Task: estimate the PBE0-D3(BJ)//ωB97X-D3(BJ) result for Fe⁺ production in the gas phase through e⁻ + FeBr → Fe⁺ + Br + 2e⁻ (remark: not checked against measurements; includes a large, rough spin-orbit shift; a ground state's spin is unsure).
Answer: thermodynamic threshold energy at 0 K 10.76 eV

Q: What does PBE0-D3(BJ)//ωB97X-D3(BJ) give for the gas-phase dissociative electron attachment e⁻ + HfCp2(NH2) → HfCp(NH2)⁻ + Cp (remark: not checked against measurements)?
A: The thermodynamic threshold energy at 0 K is 4.36 eV.

Task: estimate the CCSD(T)//ωB97X-D3(BJ) result for the gas-phase ion-pair formation e⁻ + AlMe3(OH2) → AlMe2(OH2)⁺ + CH3⁻ + e⁻ (remark: not checked against measurements).
Answer: thermodynamic threshold energy at 0 K 8.59 eV

Q: What does CCSD(T)//ωB97X-D3(BJ) give for the ionizing collision of an electron with a free RuS molecule yielding Ru + S⁺ + 2e (remark: not checked against measurements; an atom's spin-orbit lowering may be too small)?
A: The thermodynamic threshold energy at 0 K is 14.24 eV.

Task: estimate the r²SCAN-D4//ωB97X-D3(BJ) result for the gas-phase dissociative electron attachment e⁻ + MoCpF2 → MoF2⁻ + Cp (remark: not checked against measurements; a ground state's spin is unsure).
Answer: thermodynamic threshold energy at 0 K 2.12 eV

Task: estimate the PBE0-D3(BJ)//ωB97X-D3(BJ) result for the gas-phase dissociative electron attachment e⁻ + Ta(SiMe3)Cl4 → TaCl4⁻ + SiMe3 (remark: not checked against measurements; a ground state's spin is unsure).
Answer: thermodynamic threshold energy at 0 K 0.27 eV

Q: What does ωB97M-V//ωB97X-D3(BJ) give for the gas-phase dissociative electron attachment e⁻ + SiI(OMe)3 → Si(OMe)3⁻ + I (remark: not checked against measurements)?
A: The thermodynamic threshold energy at 0 K is 2.09 eV.

Task: estimate the ωB97M-V//ωB97X-D3(BJ) result for dissociative ionization of gas-phase ZrO(OH) by electron impact to give Zr(OH)⁺ + O + 2e⁻ (remark: not checked against measurements).
Answer: thermodynamic threshold energy at 0 K 13.73 eV

Q: What does CCSD(T)//ωB97X-D3(BJ) give for the loss of H⁻ from SiH3(NiPr2) on gas-phase electron attachment to leave neutral SiH2(NiPr2) (remark: not checked against measurements)?
A: The thermodynamic threshold energy at 0 K is 3.06 eV.

Q: What does r²SCAN-D4//ωB97X-D3(BJ) give for the gas-phase ion-pair dissociation e⁻ + LuI3 → LuI2⁺ + I⁻ + e⁻ (remark: not checked against measurements)?
A: The thermodynamic threshold energy at 0 K is 7.57 eV.

Q: What does B2GP-PLYP-D3(BJ)//ωB97X-D3(BJ) give for the appearance of H⁺ from gaseous ZrHF2 under electron impact (co-products: ZrF2 + 2 e⁻) (remark: not checked against measurements; a ground state's spin is unsure)?
A: The thermodynamic threshold energy at 0 K is 16.74 eV.

Q: What does CCSD(T)//ωB97X-D3(BJ) give for the gas-phase ion-pair dissociation e⁻ + RuO2 → RuO⁺ + O⁻ + e⁻ (remark: not checked against measurements; some of this molecule's thresholds have a large triples correction; a ground state's spin is unsure; spin-contaminated)?
A: The thermodynamic threshold energy at 0 K is 12.66 eV.